Computed values

With HSE, we obtain for a neutral osmium self-interstitial in RuOsTe4 [P2/m] (24-atom cell) a theoretical highest occupied to lowest unoccupied eigenvalue gap of 0.083 eV.

With mBEEF, we obtain for the (10-10) facet of KN3 [R-3m] (10.7 Å film) (remark: doubtful: it includes the strain energy of another functional's geometry) a surface energy of 0.37 J/m2.

Calculations on Mg2Cd3Se2Te3 [I-4m2] with r²SCAN yield a mh* (harmonic average over directions) of 0.350 m₀.

With r²SCAN, we obtain for Nb3CN2 [Cmc21] a lattice parameter a of 3.014 Å, a b of 15.65 Å and a unit-cell edge length c of 5.504 Å.

With PET-MAD-S 1.6 (machine-learned potential), we obtain for Mg3YLu2Ir2Au [Amm2] a bulk modulus B of 92 GPa.

Calculations on the (110) surface of W2PtPd3 [Pmm2] (4.5 Å film) with r²SCAN yield a surface energy of 2.01 J/m2.

Calculations on the (11-20) facet of HgZn4S2Te3 [R3m] (8.3 Å film) with r²SCAN yield an ionization energy of 5.51 eV.

Calculations on Ta2C [P-31m] with PET-OMat-S (machine-learned potential) yield an E_f of -0.59 eV/atom. Experiment gives Ta2C (hexagonal) a formation enthalpy of -202.9 kJ/mol (298 K).

Calculations on the (001) surface of Zr2N [I41/amd] (4.8 Å film) with r²SCAN yield a D(E) averaged from about 0.2 eV below to about 0.2 eV above EF of 0.612 states/eV per atom.

Calculations on a neutral tantalum self-interstitial in Ta2Nb2MoP5 [P-6m2] (30-atom cell) with optB88-vdW yield a D(E) averaged from about 0.4 eV below to about 0.4 eV above EF of 0.389 states/eV per atom.

Calculations on the (100) surface of MgHg2Zn2Se5 [I-4m2] (4.2 Å film) with HSE yield an ionization energy of 6.11 eV.

Calculations on a (110) slab of Hf3RuZn2 (about 9 Å thick) with HSE yield a D(E) averaged from about 0.2 eV below to about 0.2 eV above EF of 0.590 states/eV per atom.

With GGA-PBEsol, we obtain for a neutral bismuth-site vacancy (8-fold site) in Ba2Ca4Bi3F2 [I4/mmm] (33-atom cell, from the pure elements) a defect formation energy of 3.70 eV.

Calculations on the (110) facet of TiTaNbRh [F-43m] (8.9 Å film) with HSEsol yield a workfunction of 4.48 eV.

Calculations on the (111) surface of L12 ZrAl3 [Pm-3m] (4.7 Å film) with LDA (remark: doubtful) yield a D(E) averaged from about 0.2 eV below to about 0.2 eV above EF of 0.863 states/eV per atom.

With r²SCAN, we obtain for Ba3CaO4 [Pm-3m] a mh* (harmonic average over directions) of 0.915 m₀, a Voigt–Reuss–Hill shear modulus of 42.18 GPa, a Young's modulus (Voigt–Reuss–Hill average) of 108.1 GPa, a stiffness matrix element C11 of 145.0 GPa, a stiffness matrix element C12 of 50.74 GPa and a stiffness matrix element C44 of 39.17 GPa.